Simulation summary

| Compound | Symmetry | Theory | Remark | Formation energy per atom [eV/atom] |
|---|---|---|---|---|
| BaPtAl2 | R-3m | PET-OMat-S (machine-learned potential) | - | -0.73 |
| cesium tin bromide | R-3c | optB88-vdW | doubtful: it includes the strain energy of another functional's geometry | -1.54 |
| Ge4 Pb1 | R3m | OFR2 | doubtful: it includes the strain energy of another functional's geometry | 0.16 |
| Ge2 Se8 Si1 Sn1 | P-4 | GGA-PBEsol | - | -0.28 |
| Ba1 Cu2 Mg1 | R-3m | GGA-PBEsol | - | -0.03 |
| Ca4 Ni1 Pd1 Rh2 Zn2 | Cm | r²SCAN | - | -0.49 |
| Li1 S1 Te2 | Cm | r²SCAN+SOC | - | -0.36 |
| Ge3 S4 Se2 Sn3 | P3m1 | PET-OMat-S (machine-learned potential) | - | -0.31 |
| TiNi2Al3 | P4/mmm | PET-OMat-S (machine-learned potential) | - | -0.59 |
| Al1 Cu2 In1 S1 Se3 | P1 | r²SCAN | - | -0.69 |
| Pt2 Se4 Te2 Ti1 | P-3m1 | HSE06+D3(BJ) | - | -0.70 |
| Ta2 Ti5 | I4/mmm | rMS-RPBEl | - | 0.10 |
| Ga2 Mo1 Rh3 | P4/mmm | mBEEF | - | -0.59 |
| BeHgCd2S4 | R3m | SevenNet-l3i5 (machine-learned potential) | - | -0.51 |
| I6 Po1 Rb2 | I4/m | optB88-vdW | - | -1.20 |
| Bi1 F6 Y1 | Fm-3m | DFT-LDA | - | -3.39 |